DFT results

With DD-PBE0 on HSE06 geometries, we obtain for the complex formed by Si replacing Zr and Cl replacing O in monoclinic ZrO₂ (charge 0, spin 1/2, on the O site with 3 Zr at a mean 2.09 Å, about C1 symmetry, nucleus: Zr with 7 O at 2.05 to 2.31 Å, 3.3 Å from the atom with the most spin) (remark: hardly checked against measurements for such a metal; this charge is never the stable one; the orbital term is left out, and may be large; the isotropic part lacks core polarization) a Zr-91 spin-dipolar hyperfine constant A_dip (A∥ = A_iso + 2A_dip) of -1.23 MHz.
Calculations on the complex formed by N replacing O and N replacing O in zircon (ZrSiO₄) (charge -1, spin 1/2, about C1 symmetry, nucleus: Zr with 7 O at 2.13 to 2.30 Å and 1 N at 2.16 Å, 2.16 Å from the atom with the most spin) with DD-PBE0 on HSE06 geometries (remark: this charge is never the stable one; the isotropic part lacks core polarization) yield a Zr-91 spin-dipolar hyperfine constant A_dip (A∥ = A_iso + 2A_dip) of -1.14 MHz.
With DD-PBE0 on HSE06 geometries, we obtain for the complex formed by Sr replacing Hf and C replacing O in ordered Hf₀.₅Zr₀.₅O₂ in Pc, no. 7 (polar orthorhombic phase, Hf and Zr in alternate (001) planes, charge -1, spin 1/2, on the O site with 2 Hf and 1 Zr at a mean 2.11 Å, about C1 symmetry, nucleus: Zr with 7 O at 2.05 to 2.30 Å, 3.55 Å from the atom with the most spin) (remark: the isotropic part lacks core polarization) a Zr-91 spin-dipolar hyperfine constant A_dip (A∥ = A_iso + 2A_dip) of -1.31 MHz.
Calculations on the complex formed by Zr replacing Hf and S replacing O in m-HfO₂ (charge -1, spin 1/2, on the O site with 3 Hf at a mean 2.08 Å, about C1 symmetry, nucleus: Zr with 6 O at 2.18 to 2.28 Å and 1 S at 2.40 Å, part of the defect and with the most spin) with r2SCAN on HSE06 geometries (remark: hardly checked against measurements for such a metal; the orbital term is left out, and may be large; the isotropic part lacks core polarization; in a test radical the isotropic part was over 25% off the all-electron value) yield a Zr-91 spin-dipolar hyperfine constant A_dip (A∥ = A_iso + 2A_dip) of 10.3 MHz.